DFT-r2SCAN run on ordered HgGeAs0.5P1.5 (space group C2, No. 5) finished: shear modulus = 38 GPa, Young's modulus = 96 GPa